Calculated properties

Crystal & Space group & System & Theory & Result & lab value \\
\hline
Ge3C & P3m1 & - & DFT (PBEsol) & E_f 0.54 eV atom⁻¹ & - \\
rutile (TiO2) & - & (100) surface, film 11.5 angstroms in thickness & DFT (PBEsol) & E_surf 0.86 J/m2 & TiO2 (rutile, P42/mnm): mean surface energy 2.2 J/m² (anhydrous surface) \\
(010) ordered GeS0.5Te0.5 surface & Cm & film 6.0 angstroms in thickness & DFT-LDA & E_vac − E_CBM 4.48 eV & - \\
(001) wolframite InTaO4 surface & - & film 10.3 angstroms in thickness & DFT (PBEsol) & E_surf 1.41 J/m2 & - \\